Simulation summary

When InGaAsSb (010) [Cm] (10.8 Å thick layer) is calculated with sX-LDA, the ionization energy is 5.17 eV.
When the (010) face of beryllium cadmium selenide (Be2CdSe3) [Fdd2] (17.4 Å thick layer) is calculated with HLE17, the ionization energy is 7.11 eV.
We ran hybrid DFT (HSE06) on pyroxene-type iron metagermanate (110) (13.0 Å thick layer) and found that its ionization energy is 5.44 eV.
We ran DFT-PBEsol on the (100) face of thallium mercury tin telluride (Tl2HgSnTe4) [I-42m] (4.2 Å thick layer) and found that its ionization energy is 4.98 eV.
We ran DFT (LDA) on the (11-20) face of calcium mercury bromide (CaHgBr2) [R-3m] (6.2 Å thick layer) and found that its ionization energy is 5.26 eV.
When the (101) surface of Y2Ti2O5S2 [I4/mmm] (3.7 Å film) is calculated with DFT-PBEsol, the ionization energy is 5.89 eV.
We ran DFT-PBEsol on InGa3AsSb3 (11-20) [R3m] (6.5 Å thick layer) and found that its ionization energy is 4.72 eV.
When a sheet of Mg3Sn5O8 [Cmm2] (1 layer) is calculated with DFT (LDA) (remark: doubtful), the ionization energy is 4.90 eV.